Calculated properties

With DFT (r2SCAN), we obtain for near-interfacial V_O in Si0.75Ge0.25(001)/SiO2/HfO2 (Si0.75Ge0.25 pseudomorphic to Si) (0.3 Å into the Si0.75Ge0.25 from interface 1, the upper (001) face of Si0.75Ge0.25 against SiO2, total charge +1, reaction: Si-H-Si → Si-Si + H on a nearby anion) (remark: one path at one site in one model; the products have a lower arrangement; only H's modes are counted; not checked against measurements) a zero-point correction to the forward barrier (with hydrogen) of -0.038 eV, a zero-point correction to the forward barrier (with deuterium) of -0.027 eV, a zero-point correction to the reverse barrier (with hydrogen) of -0.164 eV, a zero-point correction to the reverse barrier (with deuterium) of -0.116 eV, a zero-point correction to the reaction energy (with hydrogen) of 0.126 eV and a zero-point correction to the reaction energy (with deuterium) of 0.089 eV.

With DFT (r2SCAN), we obtain for near-interface oxygen vacancy in a-Al2O3/a-InGa3Zn2O8 (0.7 Å into the amorphous Al2O3 from interface 1, total charge +1, reaction: H in the O vacancy → the vacancy + H on a nearby anion) (remark: one path at one site in one model; only H's modes are counted; not checked against measurements) a zero-point correction to the forward barrier (with hydrogen) of -0.079 eV, a zero-point correction to the forward barrier (with deuterium) of -0.056 eV, a zero-point correction to the reverse barrier (with hydrogen) of -0.160 eV, a zero-point correction to the reverse barrier (with deuterium) of -0.114 eV, a zero-point correction to the reaction energy (with hydrogen) of 0.082 eV and a zero-point correction to the reaction energy (with deuterium) of 0.058 eV.

With DFT (r2SCAN), we obtain for a dangling bond of Si3≡Si• type near the Si(001)/SiO2 interface (0.7 Å into the Si from interface 2, total charge 0, reaction: Si• + H2 → Si-H + H) (remark: one path at one site in one model; the released atom ends up bonded, not free; an end point may not be fully relaxed; more than one step, with one saddle converged; only H's modes are counted; the same calculation in HSE06 missed its lab check) a zero-point correction to the forward barrier (with hydrogen) of -0.122 eV, a zero-point correction to the forward barrier (with deuterium) of -0.086 eV, a zero-point correction to the reverse barrier (with hydrogen) of -0.206 eV, a zero-point correction to the reverse barrier (with deuterium) of -0.146 eV, a zero-point correction to the reaction energy (with hydrogen) of 0.084 eV and a zero-point correction to the reaction energy (with deuterium) of 0.059 eV.

Calculations on an O vacancy near the interface of SiO2 on the (0001) and (000-1) faces of 4H-SiC (0.4 Å into the amorphous SiO2 from interface 2, the C face, (000-1), of 4H-SiC against SiO2, total charge 0, reaction: Si-C + H2O → Si-OH + H-C) with DFT (r2SCAN) (remark: one path at one site in one model; only H's modes are counted, with one too many at the saddle; not checked against measurements) yield a zero-point correction to the forward barrier (with hydrogen) of 0.003 eV, a zero-point correction to the forward barrier (with deuterium) of 0.002 eV, a zero-point correction to the reverse barrier (with hydrogen) of 0.027 eV, a zero-point correction to the reverse barrier (with deuterium) of 0.019 eV, a zero-point correction to the reaction energy (with hydrogen) of -0.024 eV and a zero-point correction to the reaction energy (with deuterium) of -0.017 eV.

With DFT (r2SCAN), we obtain for near-interface oxygen vacancy in a-HfO2/a-InGaZnO4 (5.6 Å into the amorphous HfO2 from interface 2, total charge +1, reaction: H in the O vacancy → the vacancy + H on a nearby anion) (remark: one path at one site in one model; may include a change elsewhere in the stack; only H's modes are counted; not checked against measurements) a zero-point correction to the forward barrier (with hydrogen) of -0.069 eV, a zero-point correction to the forward barrier (with deuterium) of -0.049 eV, a zero-point correction to the reverse barrier (with hydrogen) of -0.150 eV, a zero-point correction to the reverse barrier (with deuterium) of -0.106 eV, a zero-point correction to the reaction energy (with hydrogen) of 0.081 eV and a zero-point correction to the reaction energy (with deuterium) of 0.057 eV.

Calculations on near-interface oxygen vacancy in a-Al2O3/a-InGaZnO4 (0.7 Å into the amorphous InGaZnO4 from interface 2, total charge +1, reaction: H in the O vacancy → the vacancy + H on a nearby anion) with DFT (r2SCAN) (remark: one path at one site in one model; may include a change elsewhere in the stack; only H's modes are counted; not checked against measurements) yield a zero-point correction to the forward barrier (with hydrogen) of -0.063 eV, a zero-point correction to the forward barrier (with deuterium) of -0.045 eV, a zero-point correction to the reverse barrier (with hydrogen) of -0.175 eV, a zero-point correction to the reverse barrier (with deuterium) of -0.124 eV, a zero-point correction to the reaction energy (with hydrogen) of 0.112 eV and a zero-point correction to the reaction energy (with deuterium) of 0.079 eV.

With DFT (r2SCAN), we obtain for threefold-coordinated Si atom bonded to two N and one O, close to the Si4O5N2/Si(001) interface (1.9 Å into the amorphous Si4O5N2 from interface 1, total charge 0, reaction: Si-H + H2O → Si-OH + H2) (remark: one path at one site in one model; only H's modes are counted; not checked against measurements) a zero-point correction to the forward barrier (with hydrogen) of -0.146 eV, a zero-point correction to the forward barrier (with deuterium) of -0.103 eV, a zero-point correction to the reverse barrier (with hydrogen) of 0.095 eV, a zero-point correction to the reverse barrier (with deuterium) of 0.067 eV, a zero-point correction to the reaction energy (with hydrogen) of -0.241 eV and a zero-point correction to the reaction energy (with deuterium) of -0.170 eV.

Calculations on near-interfacial nitrogen vacancy in the Al2O3/GaN(0001) system (1.5 Å into the GaN from interface 1, the Ga face, (0001), of GaN against Al2O3, total charge +2, reaction: H in the N vacancy → the vacancy + H on a nearby anion) with DFT (r2SCAN) (remark: one path at one site in one model; only H's modes are counted; not checked against measurements) yield a zero-point correction to the forward barrier (with hydrogen) of -0.032 eV, a zero-point correction to the forward barrier (with deuterium) of -0.023 eV, a zero-point correction to the reverse barrier (with hydrogen) of -0.190 eV, a zero-point correction to the reverse barrier (with deuterium) of -0.134 eV, a zero-point correction to the reaction energy (with hydrogen) of 0.158 eV and a zero-point correction to the reaction energy (with deuterium) of 0.112 eV.

Calculations on an O vacancy near the interface of amorphous Al2O3 on amorphous InGaZn4O7 (0.2 Å into the amorphous InGaZn4O7 from interface 2, total charge +2, reaction: H in the O vacancy + H on a nearby anion → the vacancy + H2) with DFT (r2SCAN) (remark: one path at one site in one model; only H's modes are counted; not checked against measurements) yield a zero-point correction to the forward barrier (with hydrogen) of -0.111 eV, a zero-point correction to the forward barrier (with deuterium) of -0.079 eV, a zero-point correction to the reverse barrier (with hydrogen) of 0.002 eV, a zero-point correction to the reverse barrier (with deuterium) of 0.001 eV, a zero-point correction to the reaction energy (with hydrogen) of -0.113 eV and a zero-point correction to the reaction energy (with deuterium) of -0.080 eV.

Calculations on an unsaturated bond on a Si atom bonded to three N atoms, close to the interface of Si3N4 on the polar faces of GaN (1.0 Å into the amorphous Si3N4 from interface 2, the N face, (000-1), of GaN against Si3N4, total charge 0, reaction: Si-H + NH3 → Si-NH2 + H2) with DFT (r2SCAN) (remark: one path at one site in one model; only H's modes are counted; not checked against measurements) yield a zero-point correction to the forward barrier (with hydrogen) of -0.181 eV, a zero-point correction to the forward barrier (with deuterium) of -0.128 eV, a zero-point correction to the reverse barrier (with hydrogen) of -0.030 eV, a zero-point correction to the reverse barrier (with deuterium) of -0.022 eV, a zero-point correction to the reaction energy (with hydrogen) of -0.151 eV and a zero-point correction to the reaction energy (with deuterium) of -0.107 eV.

Calculations on a dangling bond of Ge3≡Ge• type near the Ge(001)/GeO2 interface (0.9 Å into the Ge from interface 1, total charge 0, reaction: Ge• + HF → Ge-F + H) with DFT (r2SCAN) (remark: one path at one site in one model; a route with other bond changes is lower; may include a change elsewhere in the stack; the end is hardly a minimum; only H's modes are counted; not checked against measurements) yield a zero-point correction to the forward barrier (with hydrogen) of -0.253 eV, a zero-point correction to the forward barrier (with deuterium) of -0.179 eV, a zero-point correction to the reverse barrier (with hydrogen) of -0.009 eV, a zero-point correction to the reverse barrier (with deuterium) of -0.006 eV, a zero-point correction to the reaction energy (with hydrogen) of -0.243 eV and a zero-point correction to the reaction energy (with deuterium) of -0.172 eV.

With DFT (r2SCAN), we obtain for a dangling bond of Ge3≡Ge• type near the Ge(001)/Al2O3 interface (0.7 Å into the Ge from interface 1, the upper (001) face of Ge against Al2O3, total charge 0, reaction: among the atoms of Ge• + HF, a step that breaks Ge-Ge and O-H and forms Ge-H and Ge-O) (remark: one path at one site in one model; a more direct path may be much lower; the end is hardly a minimum; only H's modes are counted, with one too many at the saddle; not checked against measurements) a zero-point correction to the forward barrier (with hydrogen) of -0.134 eV, a zero-point correction to the forward barrier (with deuterium) of -0.095 eV, a zero-point correction to the reverse barrier (with hydrogen) of -0.014 eV, a zero-point correction to the reverse barrier (with deuterium) of -0.010 eV, a zero-point correction to the reaction energy (with hydrogen) of -0.120 eV and a zero-point correction to the reaction energy (with deuterium) of -0.085 eV.

With DFT (r2SCAN), we obtain for a Si dangling bond (backed by two Si and one Ge, a model of the Pb1 centre) near the interface of SiO2 on Si0.75Ge0.25(001) strained to Si (1.0 Å into the Si0.75Ge0.25 from interface 1, total charge 0, reaction: Si-H + H′2 → Si-H′ + HH′) (remark: one path at one site in one model; only H's modes are counted; the same calculation in HSE06 missed its lab check) a zero-point correction to the forward barrier (with hydrogen) of -0.019 eV, a zero-point correction to the forward barrier (with deuterium) of -0.014 eV, a zero-point correction to the reverse barrier (with hydrogen) of 0.023 eV, a zero-point correction to the reverse barrier (with deuterium) of 0.016 eV, a zero-point correction to the reaction energy (with hydrogen) of -0.042 eV and a zero-point correction to the reaction energy (with deuterium) of -0.030 eV.

Calculations on a dangling bond of Si3≡Si• type near the Si(001)/Si2N2O interface (1.0 Å into the Si from interface 2, total charge 0, reaction: Si-H + H2O → Si-OH + H2) with DFT (r2SCAN) (remark: one path at one site in one model; the bonds that change differ from those named; only H's modes are counted; not checked against measurements) yield a zero-point correction to the forward barrier (with hydrogen) of -0.147 eV, a zero-point correction to the forward barrier (with deuterium) of -0.104 eV, a zero-point correction to the reverse barrier (with hydrogen) of -0.037 eV, a zero-point correction to the reverse barrier (with deuterium) of -0.027 eV, a zero-point correction to the reaction energy (with hydrogen) of -0.110 eV and a zero-point correction to the reaction energy (with deuterium) of -0.078 eV.

Calculations on an O vacancy near the interface of amorphous SiO2 on amorphous InGaZnO4 (5.5 Å into the amorphous SiO2 from interface 1, total charge +1, reaction: among the atoms of Si-H-Si, a step that breaks O-Si and Si-H and forms In-O, O-H and Si-Si) with DFT (r2SCAN) (remark: one path at one site in one model; a more direct path may be much lower; only H's modes are counted; not checked against measurements) yield a zero-point correction to the forward barrier (with hydrogen) of -0.081 eV, a zero-point correction to the forward barrier (with deuterium) of -0.057 eV, a zero-point correction to the reverse barrier (with hydrogen) of -0.142 eV, a zero-point correction to the reverse barrier (with deuterium) of -0.101 eV, a zero-point correction to the reaction energy (with hydrogen) of 0.062 eV and a zero-point correction to the reaction energy (with deuterium) of 0.044 eV.

Calculations on a near-interfacial In DB backed by one O and two P in the Al2O3/InP(001) heterostructure (In-terminated substrate) (0.5 Å into the InP from interface 1, the upper cation-terminated (001) face of InP against Al2O3, total charge +1, reaction: In-H + H on an anion → bare In + H2) with DFT (r2SCAN) (remark: one path at one site in one model; an end point may not be fully relaxed; only H's modes are counted; not checked against measurements) yield a zero-point correction to the forward barrier (with hydrogen) of -0.107 eV, a zero-point correction to the forward barrier (with deuterium) of -0.076 eV, a zero-point correction to the reverse barrier (with hydrogen) of 0.037 eV, a zero-point correction to the reverse barrier (with deuterium) of 0.026 eV, a zero-point correction to the reaction energy (with hydrogen) of -0.143 eV and a zero-point correction to the reaction energy (with deuterium) of -0.101 eV.

With DFT (r2SCAN), we obtain for a V_O defect in the vicinity of the interface between Al2O3 and the Ga-terminated (001) surface of GaAs (1.1 Å into the amorphous Al2O3 from interface 1, the upper cation-terminated (001) face of GaAs against Al2O3, total charge +1, reaction: H in the O vacancy → the vacancy + H on a nearby anion) (remark: one path at one site in one model; only H's modes are counted; not checked against measurements) a zero-point correction to the forward barrier (with hydrogen) of -0.066 eV, a zero-point correction to the forward barrier (with deuterium) of -0.046 eV, a zero-point correction to the reverse barrier (with hydrogen) of -0.182 eV, a zero-point correction to the reverse barrier (with deuterium) of -0.129 eV, a zero-point correction to the reaction energy (with hydrogen) of 0.117 eV and a zero-point correction to the reaction energy (with deuterium) of 0.083 eV.

With DFT (r2SCAN), we obtain for an O vacancy near the interface of Al2O3 on cation-terminated In0.5Ga0.5As(001) (2.0 Å into the amorphous Al2O3 from interface 1, the upper cation-terminated (001) face of In0.5Ga0.5As against Al2O3, total charge +1, reaction: H in the O vacancy → the vacancy + H on a nearby anion) (remark: one path at one site in one model; the reactants have a lower arrangement; the products have a lower arrangement; only H's modes are counted; not checked against measurements) a zero-point correction to the forward barrier (with hydrogen) of -0.061 eV, a zero-point correction to the forward barrier (with deuterium) of -0.043 eV, a zero-point correction to the reverse barrier (with hydrogen) of -0.145 eV, a zero-point correction to the reverse barrier (with deuterium) of -0.102 eV, a zero-point correction to the reaction energy (with hydrogen) of 0.084 eV and a zero-point correction to the reaction energy (with deuterium) of 0.059 eV.

With DFT (r2SCAN), we obtain for near-interface oxygen vacancy in a-HfO2/a-InGa3Zn2O8 (0.7 Å into the amorphous InGa3Zn2O8 from interface 1, total charge +2, reaction: H in the O vacancy + H on a nearby anion → the vacancy + H2) (remark: one path at one site in one model; the H2 is bound to the site; the end is hardly a minimum; the reactants have a lower arrangement; only H's modes are counted, with one too many at the saddle; not checked against measurements) a zero-point correction to the forward barrier (with hydrogen) of -0.080 eV, a zero-point correction to the forward barrier (with deuterium) of -0.056 eV, a zero-point correction to the reverse barrier (with hydrogen) of -0.017 eV, a zero-point correction to the reverse barrier (with deuterium) of -0.012 eV, a zero-point correction to the reaction energy (with hydrogen) of -0.063 eV and a zero-point correction to the reaction energy (with deuterium) of -0.044 eV.